First-principles data

Crystal & Symmetry & Case & Functional & Remark & Result \\
\hline
full-Heusler ScPd$_{2}$Sn & - & (110)-oriented surface, slab: large & RPBE & - & E$_{ads}$(C) from RPBE 2.56 eV; CH$_{3}$ adsorption energy (RPBE) 0.85 eV; DFT-RPBE adsorption energy of atomic carbon minus that of CH$_{3}$ 1.71 eV \\
inverse Heusler Mn$_{2}$CoSi & - & (110)-oriented surface, slab: large & RPBE & - & E$_{ads}$(C) from RPBE 1.58 eV; E$_{ads}$(O) from RPBE -0.74 eV; ΔE_C* − ΔE_O* (RPBE) 2.32 eV \\
Hf$_{2}$Rh$_{2}$In & P4/mbm, No. 127 & (110)-oriented surface & RPBE & - & E$_{ads}$(C) from RPBE 2.00 eV \\
orthorhombic antiperovskite Ca$_{3}$GeO & Pnma, No. 62 & - & RPBE & - & E$_{ads}$(C) from RPBE 3.47 eV \\
NbNi$_{3}$ & P6$_{3}$/mmc, No. 194 & - & RPBE & +2.11 eV on another face & E$_{ads}$(C) from RPBE 2.45 eV \\
Mg$_{2}$IrCu$_{3}$ & P6$_{3}$/mmc, No. 194 & (10$\bar{1}$0)-oriented surface & RPBE & - & E$_{ads}$(C) from RPBE 3.03 eV \\
MgPd$_{2}$Ga & Fm$\bar{3}$m, No. 225 & (110)-oriented surface, slab: large & RPBE & - & E$_{ads}$(C) from RPBE 3.55 eV; CH$_{3}$ adsorption energy (RPBE) 1.22 eV; DFT-RPBE adsorption energy of atomic carbon minus that of CH$_{3}$ 2.32 eV \\
1T-CoTe$_{2}$ & - & (0001)-oriented surface & RPBE & - & E$_{ads}$(C) from RPBE 4.30 eV; CH$_{3}$ adsorption energy (RPBE) 1.20 eV; DFT-RPBE adsorption energy of atomic carbon minus that of CH$_{3}$ 3.10 eV \\
Ni$_{5}$AlSi & P4/mmm, No. 123 & (112)-oriented surface, slab: large & RPBE & - & E$_{ads}$(C) from RPBE 1.80 eV; E$_{ads}$(O) from RPBE -0.18 eV; ΔE_C* − ΔE_O* (RPBE) 1.97 eV \\
CaIrGe2 & Cmcm & (010) surface, slab: large & RPBE & - & E$_{ads}$(C) from RPBE 3.34 eV; CH$_{3}$ adsorption energy (RPBE) 0.70 eV; DFT-RPBE adsorption energy of atomic carbon minus that of CH$_{3}$ 2.64 eV \\
La$_{2}$Pd$_{2}$Pb & P4/mbm, No. 127 & (201)-oriented surface & RPBE & - & E$_{ads}$(C) from RPBE 3.20 eV; CH$_{3}$ adsorption energy (RPBE) 0.68 eV; DFT-RPBE adsorption energy of atomic carbon minus that of CH$_{3}$ 2.51 eV \\
PrNiGa & Pnma, No. 62 & (101)-oriented surface & RPBE & - & E$_{ads}$(C) from RPBE 2.21 eV; CH$_{3}$ adsorption energy (RPBE) 0.55 eV; DFT-RPBE adsorption energy of atomic carbon minus that of CH$_{3}$ 1.66 eV \\